When a neutral O vacancy (site 1 of 4) in ZnSnGe2O7 in C2 (33-atom cell, from the pure elements) is calculated with HSE, the E$_{form}$ is 3.25 eV. We ran GGA-PBEsol on a neutral interstitial Li atom in Mg$_{2}$RuFeO$_{6}$ in R3 (40-atom cell) (remark: doubtful) and found that its M$_{tot}$ per cell is 9 μ_B and its maximum local spin moment is 3.314 μ_B.